Calculated properties

1. 8-formula-unit perovskite SrZrO3 cell containing 2 Gd in place of Sr and 1 vacant Sr site, lowest arrangement found, stress-free, space group Pm, pseudocubic axes a ≤ b ≤ c: LDA (remark: not checked against measurements; includes local shifts around the defects) mean polar displacement of Zr along a 0.039 Å, mean polar displacement of Zr along b 0.000 Å, mean polar displacement of Zr along c 0.040 Å, ionic polarization from formal charges 13.2 μC/cm²
2. Ru Σ7 (0001) twist GB (hcp) with Ni, one solute atom per 1.33 nm²: RPBE (remark: only its sign in r2SCAN was checked against measurements) Rice-Wang change in the work of separation per solute atom (negative if embrittling) (solute at its most stable site on either fracture surface) -0.05 eV
3. the aqueous oxidation of the Si-H bond of Si-H on the dimer of a nine-atom cage cut from Si(100) and capped with H (a cluster model of silicon) by H2O2 with NH3, 3 further explicit waters, etchant at 1 mol/L, its parts already together, multistep oxidation: LC-ωPBE-D3(BJ)/SMD//B3LYP-D4 (remark: this method missed its lab check) Gibbs energy barrier at 25 °C (largest rise from the reactants or any minimum reached first) 141.2 kJ/mol, log10 of the Eyring rate per bond in s⁻¹ (25 °C, 1 mol/L of preassociated etchant) -11.9
4. reaction Ir(CH2CHCHCH2)(Cp)* → Ir(CH2CHCHCH)(Cp)* + H* on Ir(100): RPBE//rev-vdW-DF2 energy of the transition state relative to the gas-phase reactant 0.97 eV
5. am-Ga2O3, O atom (neighbours Ga at 1.75 Å (which has 4 O), Ga at 1.82 Å (3 O); 2.9 Å from the defect) at an O vacancy holding one H (charge -1; as H on metal; the missing O was bonded to 3 Ga; nearest metals Ga at 1.9 Å, Ga at 1.9 Å, Ga at 2.0 Å, Ga at 2.6 Å and Ga at 3.2 Å): r2SCAN (remark: such values missed their lab check; a learned potential made the glass; metals trap two of the electrons; the sign means little, as η is near 1) quadrupole coupling C_Q of ¹⁷O -5.05 MHz, field-gradient asymmetry η 0.97
6. Si/Ti-terminated Ti5Si3(0001) with H in a subsurface interstitial position, the most weakly bound atom of an adsorbed layer of 10.4 H atoms/nm² (5 per cell), with the others left on the surface, most stable site up to 2.15 Å deep: rev-vdW-DF2 vibrational frequency of H in the fixed host (lowest of three modes) 702 cm⁻¹, vibrational frequency of H in the fixed host (middle of three modes) 770 cm⁻¹, vibrational frequency of H in the fixed host (highest of three modes) 904 cm⁻¹
7. aqueous conversion of [Co(C3H4N2)2(OH)(H2O)2]⁺ (trigonal bipyramidal, quartet, ligand bound by 2 ring N, protonated at ring N ×2) to [Co(C3H4N2)2(OH)(H2O)]⁺ (tetrahedral, quartet, ligand bound by 2 ring N, protonated at ring N ×2), balanced by liquid water; ligand, in any protonation state: imidazole: ωB97M-V/SMD//B3LYP-D4 with 12 explicit outer waters and a learned potential's vibrations (remark: not checked against measurements; unsure by about 10 kJ/mol) standard Gibbs energy change at 25 °C 21.0 kJ/mol
8. wurtzite AlN (P63mc, No. 186), zinc–calcium defect pair (Zn_{Al}–Ca_{Al}), charge -1, spin 1/2, about Cs symmetry, nucleus: N with 3 Al at 1.84 to 1.86 Å and 1 Zn at 1.99 Å, 3.08 Å from the atom with the most spin, mean of 2 alike: HSE06 principal ¹⁴N hyperfine value (smallest in size) 0.12 MHz, principal ¹⁴N hyperfine value (middle in size) 0.18 MHz, principal ¹⁴N hyperfine value (largest in size) 4.77 MHz, core-polarization part of the isotropic ¹⁴N hyperfine coupling -1.38 MHz
9. the reaction NiCl2* → NiCl* + Cl* on Ni/Si-terminated NiSi(111) precovered with 6.9 Cl per nm², 1.16 nm² cell: r2SCAN+rVV10//rev-vdW-DF2 (remark: the same calculation in rev-vdW-DF2 missed its lab check on clean surfaces' barriers; the layer rearranges into a higher form than its reference, and a lower one may exist; the saddle has no imaginary mode on a rigid slab) activation barrier from the adsorbed reactant 0.59 eV, reverse activation barrier from the separately adsorbed products 1.03 eV
10. reaction cyclo[C(CH3)(SiH2)CHCHCHCH]* → cyclo[C(CH3)(SiH)CHCHCHCH]* + H* on Si-terminated HfSi(210) (axes b < c < a): harmonic transition-state theory on optB88-vdW//rev-vdW-DF2 (remark: the same calculation in rev-vdW-DF2 missed its lab check on barriers) log10 of the forward rate constant in s⁻¹ (200 °C) 10.6, log10 of the forward rate constant in s⁻¹ (300 °C) 11.3, log10 of the forward rate constant in s⁻¹ (400 °C) 11.8, log10 of the backward rate constant in s⁻¹ (300 °C, per site at unit coverages) 10.1
11. alpha-Al2O3, ruthenium interstitial defect, charge 0, spin 1, about S6 symmetry, nucleus: Al with 6 O at 1.84 to 2.13 Å and 1 Ru at 2.20 Å, 2.2 Å from the atom with the most spin, mean of 2 alike: DD-PBE0 on HSE06 geometries (remark: the ground state is unsure; the isotropic part lacks core polarization) isotropic ²⁷Al hyperfine coupling a -27.4 MHz, axial ²⁷Al hyperfine coupling b (A∥ = a + 2b) 0.78 MHz
12. rock-salt MgO, fluorine–fluorine defect pair (F_{O}–F_{O}), charge +1, spin 1/2, about D2h symmetry, nucleus: O with 6 Mg at 2.09 to 2.14 Å, 2.09 Å from the atom with the most spin, mean of 4 alike: r2SCAN on HSE06 geometries (remark: this charge is never the stable one) net spin on the atom (in its Voronoi cell) 0.033 electrons
13. zinc-blende GaAs (F-43m, No. 216), silver dopant on a gallium site, charge -1, spin 1/2, about C1 symmetry, nucleus: Ga with 4 As at 2.43 to 2.47 Å, 2.43 Å from the atom with the most spin: HSE06 (remark: sensitive to the k-mesh) net spin on the atom (in its Voronoi cell) 0.009 electrons, net s spin on the atom (in its PAW sphere) -0.002 electrons, net p spin on the atom (in its PAW sphere) 0.001 electrons, net d spin on the atom (in its PAW sphere) 0.007 electrons
14. cubic ordered Mg0.25Zn0.75Se (P-43m, No. 215), rhenium dopant on a magnesium site, an ordered alloy: r2SCAN with HSE06 band edges lowest stable charge 0.00 e
15. INT2 for Si–O bond cleavage in SiF3-OSiH3 (SiO2 cluster model) by aqueous HF2⁻, 1 further explicit water, etchant at 1 mol/L, associative path; at this point: adduct: ωB97M-V/SMD//B3LYP-D4 Si-O Wiberg bond order (bond to the leaving group) 0.55, intrinsic atomic orbital charge on the central Si 1.98 e, intrinsic atomic orbital charge on the leaving O -0.97 e
16. GeSe in non-crystalline form, one Ar atom, at one cell's lowest site, centred 3.36 Å from the nearest atom of the undisturbed glass, closest contact Ar to Se 3.46 Å: r2SCAN+rVV10 (remark: not checked against measurements; a learned potential made the glass) solution energy (from the free gas, negative if bound) -0.19 eV, zero-point correction to the solution energy 0.01 eV
17. a-GaZnO (Ga:Zn = 1:5), O atom (bonded to 3 Zn; 3.91 Å from the defect) at an O vacancy holding one H (charge +1; as H on metal; the missing O was bonded to 1 Ga and 2 Zn; nearest metals Ga at 1.8 Å, Zn at 1.9 Å, Zn at 2.4 Å, Zn at 3.3 Å and Zn at 3.6 Å): LAK on r2SCAN geometries (remark: such values missed their lab check; a learned potential made the glass) quadrupole coupling C_Q of ¹⁷O 4.27 MHz
18. charge-compensated Er-doped tetragonal ZrO2 (P42/nmc) with Er on 6.25% of cation sites and vacancies on 1.56% of O sites, clamped to the polar phase's (001) plane at +2% biaxial strain, in its own lowest orientation, one quasi-random Zr30Er2O63 cell: HSE06 on r2SCAN+rVV10 geometries (remark: the same calculation in r2SCAN+rVV10 missed its lab check; the tetragonal cell is distorted, and is tetragonal only on average) energy relative to the polar Pca21 film -5.5 meV per formula unit
19. InN (P63mc) with Ge on 1.39% of the In sites (4.5×10²⁰ cm⁻³), periodic array of neutral dopants, at the undoped r2SCAN lattice, no spin-orbit coupling: r2SCAN (remark: not checked against measurements) number of free electrons per dopant 1
20. interstitial nitrogen in an a-ZrO2 stack contacted on both sides by TiN(001) electrodes, with an O excess of 5.2 nm⁻², 0.9 Å from the electrode's outer plane at interface 1, 8.6×10¹³ per cm²: PBEsol (remark: one site in one model; not checked against measurements) formation energy at the electrode's Fermi level (against N2 molecules) 1.61 eV
21. third intermediate in the aqueous cleavage of the Si-O bond of SiF3-OHf(OH)3 (a cluster model of a silicate of Hf) by water (helped by H3PO4), 3 further explicit waters, etchant at 1 mol/L, associative path; at this point: adduct: ωB97M-V/SMD//B3LYP-D4 Si-O Wiberg bond order (bond to the leaving group) 0.49, intrinsic atomic orbital charge on the central Si 1.95 e, intrinsic atomic orbital charge on the leaving O -0.83 e
22. 3-layer stack of α-In2Se3-type In2S3 (fourfold side up) in AcBbA BaCcB CbAaC stacking, sites lettered from the bottom, anions in capitals: r2SCAN+rVV10 (remark: not checked against measurements) magnitude of the electrostatic potential step across a lone α-In2Se3-type In2S3 layer on this lattice 1.64 V
23. amorphous In-Ga oxide (In:Ga = 1:2), O atom (bonded to 1 In and 2 Ga; 3.90 Å from the defect) at interstitial H (charge -1; as H on metal; nearest metals Ga at 1.7 Å, In at 1.9 Å, In at 2.4 Å, Ga at 2.9 Å and Ga at 3.4 Å): HSE06 on r2SCAN geometries (remark: such values missed their lab check; a learned potential made the glass; usually not the lowest form at this charge) quadrupole coupling C_Q of ¹⁷O 4.34 MHz
24. Zn2SnO4 (P4122) with Ta at 1.5×10²¹ cm⁻³ on 12.5% of Sn sites, periodic array of neutral dopants, at the undoped r2SCAN lattice: r2SCAN (remark: not checked against measurements) mean linear lattice strain if the cell were freed 0.248 %, lattice strain along c if the cell were freed 0.148 %, lattice strain perpendicular to c if the cell were freed 0.298 %, linear lattice strain per dopant density 1.61 Å³, calculated change in the band gap from the dopants' lattice strain alone -0.028 eV
25. amorphous SiOCN with 11% H (modelled as Si40O40N18C10H14), reaction Si-C + H2S → Si-SH + H-C of one molecule with one Si-C bond, at one 1.88 Å bond picked as typical, with the attacked Si bonded to 2 O, 1 N and 1 C, and the leaving C to 2 H and 2 Si at angles of 106°, 106° and 129° to the bond: r2SCAN on r2SCAN+rVV10 geometries (remark: not checked against measurements; the glass is a bond-switching model) energy of the molecule beside the bond before it reacts (relative to the free gas and the empty glass) 0.80 eV
26. 3C-SiC (F-43m), Mg on Si's site, net spin 1 μB at charge -1 and 0 μB at charge -2: r2SCAN mass-weighted displacement ΔQ between the charge states (-1/-2) 0.71 amu^½ Å, largest displacement of an atom between the charge states (-1/-2) 0.07 Å
27. a-InZnO (In:Zn = 1:1), O atom (bonded to 3 In and 1 Zn; 3.28 Å from the defect) at interstitial H (charge -1; as a hydroxyl; nearest metals Zn at 2.5 Å, Zn at 2.7 Å, In at 2.8 Å, In at 2.8 Å and In at 3.0 Å): r2SCAN (remark: such values missed their lab check; a learned potential made the glass; it may ionize in a larger cell; metals trap two of the electrons, and in HSE06 such forms are almost never as stable as charge +1; the sign means little, as η is near 1) quadrupole coupling C_Q of ¹⁷O -2.45 MHz, field-gradient asymmetry η 0.92
28. a-GaZnO (Ga:Zn = 5:1), O atom (bonded to 4 Ga; to 3 Ga without the defect; 3.12 Å from the defect) at an O vacancy (charge +2; the missing O was bonded to 3 Ga; nearest metals Ga at 1.8 Å, Ga at 2.4 Å, Ga at 2.6 Å, Ga at 2.9 Å and Ga at 3.3 Å): r2SCAN (remark: such values missed their lab check; a learned potential made the glass; includes a lasting rearrangement of the glass; the sign means little, as η is near 1) quadrupole coupling C_Q of ¹⁷O 1.33 MHz, field-gradient asymmetry η 0.97
29. amorphous In3GaZn2O8 with an amorphous HfO2 overlayer, O atom (bonded to 1 In at 2.02 Å and 2 Hf at 2.11 to 2.12 Å; 2.4 Å from the defect's centre; 0.3 Å into the amorphous In3GaZn2O8 from the interface) at an O vacancy (charge 0; 0.7 Å into the amorphous In3GaZn2O8 from the interface) in a stack: r2SCAN ΔSCF on HSE06 geometries (remark: atoms' shifts narrowly missed their lab check; one small model of the interface) core-level O 1s binding-energy shift (relative to the mean line inside the amorphous In3GaZn2O8 without the defect) -0.38 eV
30. SiO2 on Si(110), Si dangling bond (backed by three Si, a centre of the Pb family) with added F (charge 0; 0.1 Å into the Si from the interface; nearest its centre are F at 0.8 Å, Si at 0.8 Å and Si at 2.6 Å) in a stack: PBEsol on HSE06 geometries (remark: atoms' shifts narrowly missed their lab check; one small model of the interface) initial-state O 1s binding-energy shift caused by the defect (one atom 3.3 Å from the defect's centre, the lower in value of 2 sorts there) -0.11 eV, initial-state O 1s binding-energy shift caused by the defect (one atom 3.3 Å from the defect's centre, the higher in value of 2 sorts there) 0.01 eV, initial-state O 1s binding-energy shift caused by the defect (one atom 3.5 Å from the defect's centre) 0.01 eV, initial-state O 1s binding-energy shift caused by the defect (one atom 3.6 Å from the defect's centre) -0.08 eV, initial-state Si 2p binding-energy shift caused by the defect (one atom 3.6 Å from the defect's centre) -0.05 eV, initial-state Si 2p binding-energy shift caused by the defect (mean over 2 atoms 3.7 Å from the defect's centre) -0.03 eV
31. interstitial Al atom diffusing along the (11-22) twin boundary of WC-prototype TaN: RPBE (remark: not checked against measurements; some host atoms leave their sites in the lowest form) migration barrier (along [1-100]) 2.50 eV, migration barrier (along [11-2-3]) 0.75 eV, migration barrier in the easiest direction minus the bulk's -1.52 eV, migration barrier in the easiest direction minus the bulk's, plus the segregation energy -10.49 eV
32. diethylzinc on bare RuO2(110), coverage 0.85 per nm², intact: r2SCAN+rVV10 (remark: this method missed its lab check; the slab's magnetism is unchecked; the slab's magnetism is probably much exaggerated; at best metastable, as a reacted form is lower in r2SCAN+rVV10) adsorption energy (negative if bound) -1.71 eV